SrCa₃Hf₄O₁₂ (Pm, #6), N-on-O substitution (N(O)), site 2c at 0.69 0.31 0.66 | r2SCAN with HSE06 band edges (remark: further charges may be stable) | ε(0/−) − Ev 2.26 eV | Ec − ε(0/−) 3.81 eV
Sn(SCN)F (Pnma), (011) surface, ending in Sn over NF, from the bulk band edges | r2SCAN+rVV10 | valence band maximum below the vacuum level 5.5 eV
molysite (FeCl₃) (R-3, #148), (10-14) surface, Cl-terminated, with FeCl₂ beneath | r2SCAN+U+rVV10 | E_surf 0.2 J m⁻²
ordered Mg₀.₅Zn₀.₅Se (P3m1, #156), Se interstitial (Seᵢ) | hybrid DFT (HSE06) | ε(2+/+) − Ev 0.43 eV | Ec − ε(2+/+) 2.35 eV | ε(+/0) − Ev 0.53 eV | Ec − ε(+/0) 2.24 eV | ε(0/2−) − Ev 2.68 eV | Ec − ε(0/2−) 0.09 eV
hexagonal BN, K interstitial migration, q = +1 | DFT (r2SCAN) | barrier to migration along the (0 0 1) plane 0.16 eV
hexagonal MnPtGa (P6₃/mmc, #194), (10-10) surface, PtGa-terminated, with PtGa beneath | DFT (r2SCAN) | work function 4.5 eV
TbCo₄B₄ (P4₂/nmc, #137), (100) surface, B-terminated, with half a layer of Co and TbCo₂B₂ beneath | DFT (r2SCAN) | E_surf 2.8 J m⁻²
CdSb-type ZnAs, C-on-As substitution (C(As)) | r2SCAN with HSE06 band edges | ε(0/−) − Ev 0.01 eV | Ec − ε(0/−) 0.90 eV
Y3AlC (Pm-3m), (210) surface, ending in half a plane of YAl over Y2C | DFT (r2SCAN) | outward relaxation of surface Al atoms relative to the slab center -0.55 Å | outward relaxation of surface Y atoms relative to the slab center -0.35 Å
V₂Se (C2/m, #12), (100) surface, Se-terminated, with V beneath | DFT (r2SCAN) | outward relaxation of surface Se atoms relative to the slab center 0.07 Å
X1-La₂SiO₅, (010) surface, O-terminated, with La beneath, from the bulk band edges | hybrid DFT (HSE06) | valence band maximum below the vacuum level 6.9 eV
DyCr₄Al₈ (I4/mmm, #139), (101) surface, Al-terminated, with Al and Cr₂Al₂ beneath | DFT (r2SCAN) | work function 4.4 eV
ordered Ga₀.₂₅Al₀.₇₅As (P-43m, #215), Eu-on-Ga substitution (Eu(Ga)) | r2SCAN with HSE06 band edges | ε(0/−) − Ev 0.88 eV | Ec − ε(0/−) 1.02 eV
zinc-blende InP (F-43m), Zn on In's site next to a vacancy of In | hybrid DFT (HSE06) (remark: Zn_In–v_In can rearrange into a lower defect) | metastable ε(−/2−) − Ev 0.93 eV | metastable Ec − ε(−/2−) 0.43 eV | metastable ε(2−/3−) − Ev 1.03 eV | metastable Ec − ε(2−/3−) 0.32 eV
Ru3Al2Si3 (P-1), interstitial Si, in the growth that favours it most | r2SCAN with HSE06 band edges (remark: further charges may be stable) | E_form (EF at midgap) 3.81 eV
Cu₂ZnGe₀.₂₅Sn₀.₇₅S₄ (I-42m, #121), substitutionally disordered alloy | hybrid DFT (HSE06) | calculated Eg bowing factor 0.10 eV